Crystal & Symmetry & Case & experiment & Functional & Result \\
\hline
HfTi2Si6 & C222 & - & - & MS2 & N(E) within ~0.2 eV of EF 0.388 states/eV per atom \\
TaW3Mo3Al & R3, no. 146 & using the TaNb3Mo3Al cell parameters & - & r2SCAN meta-GGA & N(E) within ~0.2 eV of EF 0.798 states/eV per atom \\
PdPtIn2 & Fm-3m, no. 225 & - & - & HSE06 hybrid DFT & N(E) within ~0.2 eV of EF 0.269 states/eV per atom; mean magnitude of the group velocity on the Fermi surface 13.03 10⁵ m/s; modulus of rigidity (Hill average) 35.35 GPa; modulus of elasticity (Hill average) 98.06 GPa; elastic stiffness c11 167.2 GPa; elastic stiffness c12 133.5 GPa \\
CaTiIr & P4/nmm, no. 129 & - & - & r2SCAN meta-GGA & N(E) within ~0.2 eV of EF 1.169 states/eV per atom; directionally averaged bare plasma frequency 2.953 eV; ab-plane unscreened plasma frequency 3.373 eV; ħω_p,c 1.845 eV; ρ0λ averaged over transport directions 14.75 10⁻¹⁶ Ω m²; ρλ figure of merit for basal-plane transport 11.49 10⁻¹⁶ Ω m² \\
cubic perovskite SrFeO3 & - & uniaxial strain ∥ [001]: +3% & unstrained SrFeO3 (cubic perovskite, Pm-3m): ordered moment 2.7 μB (for Fe, spiral order, near-stoichiometric oxygen) & r2SCAN+rVV10 & N(E) within ~0.2 eV of EF 0.163 states/eV per atom; spin polarisation of the electronic states near the Fermi level 18.34 %; highest spin moment of any atom 3.376 μ_B; E_strained − E_unstrained 5.662 meV per atom; applied uniaxial stress (σ > 0 for tension) 5.620 GPa \\
Ti4GeC2Sb & P-6m2 & - & - & r2SCAN meta-GGA & N(E) within ~0.2 eV of EF 0.531 states/eV per atom \\
Mo3PtGeSi3 & P4mm & - & - & HSE06 hybrid DFT & N(E) within ~0.2 eV of EF 0.488 states/eV per atom \\
Pb3SnS2Te2 & P3m1, no. 156 & at 6 gigapascals & - & r2SCAN meta-GGA & N(E) within ~0.2 eV of EF 0.353 states/eV per atom \\
Zn4Si & Im-3m, no. 229 & using the Au4Si cell parameters & - & HSE06 hybrid DFT & N(E) within ~0.2 eV of EF 0.285 states/eV per atom \\
CoPt3Al4 & R3, no. 146 & at 3 gigapascals & - & DFT-LDA & N(E) within ~0.2 eV of EF 0.597 states/eV per atom \\
cubic perovskite BaNbO3 & Pm-3m, no. 221 & - & - & HSE06 hybrid DFT & N(E) within ~0.2 eV of EF 0.202 states/eV per atom \\
ScMnAsO & P4/nmm, no. 129 & (001) plane strained biaxially by +1%, remaining dimensions unchanged & - & HSE06 hybrid DFT & N(E) within ~0.2 eV of EF 0.144 states/eV per atom; spin polarisation of the electronic states near the Fermi level 16.23 %; highest spin moment of any atom 4.404 μ_B; E_strained − E_unstrained 2.088 meV per atom; mean in-plane stress (negative in compression) 2.072 GPa \\
LaPtGe2Al & I4mm, no. 107 & - & - & r2SCAN meta-GGA & N(E) within ~0.2 eV of EF 0.358 states/eV per atom \\
La2PtCuGe2 & P-6m2 & - & - & LAK & N(E) within ~0.2 eV of EF 0.534 states/eV per atom \\
B2 CoGa & Pm-3m, no. 221 & uniaxial strain ∥ [001]: +1% & - & HSE06 hybrid DFT & N(E) within ~0.2 eV of EF 0.287 states/eV per atom; mean magnitude of the group velocity on the Fermi surface 4.057 10⁵ m/s; E_strained − E_unstrained 0.871 meV per atom; applied uniaxial stress (σ > 0 for tension) 2.089 GPa \\
MgLuNi2P2 & P-3m1, no. 164 & - & - & HSE06 hybrid DFT & N(E) within ~0.2 eV of EF 0.214 states/eV per atom \\